DFT results

Si3H8 adsorbed on a-SiO2 in the dried state (surface concentration of free OH: 1.4/nm²) with Si sites that are strained and exposed (1.45 nm² slab cell, gas phase at 10 Pa) was studied in transition-state theory on r2SCAN+rVV10 (remark: not checked against measurements; one patch of a glass that a learned potential made; the slab has a lower form), where its log10(equilibrium coverage) of the molecularly adsorbed species at 250 °C, as a fraction of sites and with reactions neglected equals -8.4.